DFT results

* Rb2SiH6 [Fm-3m]: G0W0@r2SCAN computed Eg,dir − Eg (G0W0, no excitonic effects) 0.42 eV
* HfPtGa [F-43m]: r2SCAN largest atomic magnetic moment 0.19 Bohr magnetons, saturation magnetization 0.14 T, modulus of the electron spin polarization P(EF) 56 %, ferromagnetic stabilization energy relative to the lowest competing magnetic order 9 meV per magnetic atom